Simulation summary

## AmIF in P4/nmm, tetragonal
r2SCAN+rVV10 results
hole mass (in the ab plane): 34 m_e

## Np2H4S in R-3m, rhombohedral
hybrid DFT (HSE06) results
theoretical least direct gap: 1.96 eV

## Y-Co-Pd compound Y3CoPd in P21/m, monoclinic
DFT (r2SCAN) results
states at the Fermi level per eV per atom of its element (Y 4d): 0.81
states at the Fermi level per eV per atom of its element (Co 3d): 0.37
states at the Fermi level per eV per atom of its element (Pd 4d): 0.095

## La2Co4Ge3Sb in P4mm, tetragonal, Sb-121 Moessbauer spectrometry
DFT (r2SCAN) results
isomer shift against InSb (Sb): 1.80 mm/s
quadrupole coupling (Sb): -7.04 mm/s
field gradient Vzz (Sb): 16.0 ×10²¹ V/m²
field gradient's asymmetry (Sb): 0.06